{"formula": "Ag2Zn4AlGaO8", "sg": "Amm2", "xc": "AK13", "remark": "doubtful", "mh* (harmonic average over directions) [m_e]": 3.363}
{"formula": "beta-yttrium disilicate", "sg": "C2/m", "case": "Pt-for-Si substitution, on 1 of 6 sublattice sites", "xc": "r2SCAN-L", "calculated highest occupied to lowest unoccupied eigenvalue gap [eV]": 1.206}